At the GGA-PBEsol level, a free-standing 2D crystal of LaLuTe6 (remark: doubtful) shows a WF of 5.0 eV.
At the LDA level, Sn7PbO8 [Cm] (remark: doubtful: it relaxed to a cell whose proportions differ from the given one's by over 8%) shows a CBM effective mass of 0.30 m0.
According to LDA, ordered In0.2Ga0.8N [R3m, #160] (remark: without LO-TO splitting) has a highest-frequency Γ mode without LO–TO splitting of 736 cm^-1.
According to PBE+D3, Mg3CdN2I2 [Cmm2] (+2.4% uniaxial strain along [010], other dimensions held) has a strain energy per atom of 4.784 meV per atom and an applied uniaxial stress (σ > 0 for tension) of 2.740 GPa.